r2SCAN on HSE06 geometries run on 2H-aluminum nitride, nearest-neighbor S_{N}–Zr_{Al} pair, charge +1, spin 1/2, about Cs symmetry, nucleus: S with 3 Al at 2.20 Å and 1 Zr at 2.44 Å, part of the defect, 2.44 Å from the atom with the most spin finished: ³³S NQCC = 2.90 MHz, local spin population from Voronoi analysis = 0.068 electrons